Computed values

PBE+D3(BJ) predicts that Cl8 Sc1 Ta1 (space group P2) (remark: doubtful) has a hole mass (harmonic mean over directions) of 2.147 m_e.
PBE gives Cd4 Mg3 Te8 Zn1 (space group I-4m2) (P = 0.5 GPa) a hole mass (harmonic mean over directions) of 0.250 m_e.
PBE gives Pb2HfTiO6 (space group R3m) a hole mass (harmonic mean over directions) of 0.644 m_e.
PBE+D3 predicts that 14H-SiC (+0.75% (10-10) biaxial strain) has a hole mass (harmonic mean over directions) of 0.690 m_e. As measured, unstrained SiC (alpha, wurtzite, P63mc) has a hole mass of 1 m_e (300 K).
PBEsol gives Ag3 Cu5 O4 (space group Cm) (uniaxial strain ∥ [001]: -0.8%) a hole mass (harmonic mean over directions) of 0.838 m_e, an energy relative to the unstrained cell of 0.051 meV/atom and a uniaxial stress, positive in tension of -0.153 GPa.
LDA predicts that CaCdZnS3 (space group P3m1) has a hole mass (harmonic mean over directions) of 0.632 m_e.
PBE predicts that BN (space group F-43m) (at 3 GPa) has a hole mass (harmonic mean over directions) of 0.522 m_e.
LDA predicts that Cd1 S2 Sn1 (space group R3m) (uniaxial strain ∥ [1-100]: -1.5%) (remark: doubtful: the gap is so narrow that the bands may be inverted) has a hole mass (harmonic mean over directions) of 0.210 m_e.
PBEsol predicts that TiWO5 (space group Pm) has a hole mass (harmonic mean over directions) of 1.907 m_e.
TPSS predicts that HfSnSSe3 (space group P3m1) (+1% biaxial strain in the (0001) plane) has a hole mass (harmonic mean over directions) of 0.284 m_e.
LAK predicts that tetragonal LaOCl (space group P4/nmm) (+1.5% biaxial strain in the (100) plane) (remark: doubtful) has a hole mass (harmonic mean over directions) of 1.460 m_e.
PBEsol predicts that Al2 Ba3 O8 Zr1 (space group Cm) (in the unit cell of Ba3Al2TiO8) has a hole mass (harmonic mean over directions) of 2.842 m_e.
PBE gives Br2 Cl1 Tl3 (space group P-6m2) (-1.2% (0001) biaxial strain) a hole mass (harmonic mean over directions) of 0.427 m_e, an energy relative to the unstrained cell of 0.797 meV/atom and a mean in-plane stress, positive in tension of -0.257 GPa.
PBE predicts that ordered Si0.5Ge2.5N4 (space group I-4) (remark: doubtful) has a hole mass (harmonic mean over directions) of 1.492 m_e.
GFN1-xTB (tight binding) predicts that ordered Hf0.25Ti0.75O2 (space group Immm) (+1.2% (001) biaxial strain) has a hole mass (harmonic mean over directions) of 0.810 m_e, an energy relative to the unstrained cell of 3.134 meV/atom and a mean in-plane stress, positive in tension of 4.194 GPa.
PBEsol gives Sc5In2N7 (space group C2/m) (-2.25% biaxial strain in the (001) plane) (remark: doubtful) a hole mass (harmonic mean over directions) of 0.491 m_e.
PBE gives Ge1 O5 Y2 (space group C2/c) (-0.8% (001) biaxial strain) (remark: doubtful) a hole mass (harmonic mean over directions) of 1.880 m_e.
PBEsol predicts that scheelite CeGeO4 (remark: doubtful) has a hole mass (harmonic mean over directions) of 2.534 m_e.
LDA gives ordered GaAs0.75P0.25 (space group Cm) (-1% (001) biaxial strain) a hole mass (harmonic mean over directions) of 0.136 m_e, an energy relative to the unstrained cell of 2.069 meV/atom and a mean in-plane stress, positive in tension of -1.552 GPa.
rev-vdW-DF2 predicts that C1 Ga2 S1 (space group R3m) has a hole mass (harmonic mean over directions) of 0.277 m_e.
revPBE+D3(BJ) predicts that ordered InP0.5As0.5 (space group R3m) (remark: doubtful: the gap is so narrow that the bands may be inverted) has a hole mass (harmonic mean over directions) of 0.068 m_e.
PBE+D3(BJ) predicts that Ga1 S2 Tl1 (space group P-6m2) has a hole mass (harmonic mean over directions) of 0.148 m_e.
GLLB-SC gives Mg1 O6 Zn5 (space group P3m1) (+1.6% (10-10) biaxial strain) a hole mass (harmonic mean over directions) of 0.915 m_e.
rev-vdW-DF2 predicts that AgNO2 (space group Imm2) (+1.2% uniaxial strain along [100]) has a hole mass (harmonic mean over directions) of 1.669 m_e, an energy relative to the unstrained cell of -0.031 meV/atom and a uniaxial stress, positive in tension of 0.187 GPa.